Calculated properties

At the r²SCAN level, Cd3SnTe3S (space group Cm, no. 8) shows a mean distance from the Cd site to its 6 nearest neighbours of 3.174 Å. According to r2SCAN+rVV10, SrCdSCl2 (space group P2/m, no. 10) has a mean distance from the Cd site to its 6 nearest neighbours of 2.724 Å. At the GGA-PBEsol level, Cd5SnS5Se (space group Pm, no. 6) shows a mean distance from the Cd site to its 6 nearest neighbours of 2.727 Å. According to r²SCAN, Cd6STeSe4 (space group C2/m, no. 12) has a mean distance from the Cd site to its 6 nearest neighbours of 2.864 Å. At the r²SCAN level, Cd5STe4 (space group C2/m, no. 12) shows a mean distance from the Cd site to its 6 nearest neighbours of 3.003 Å.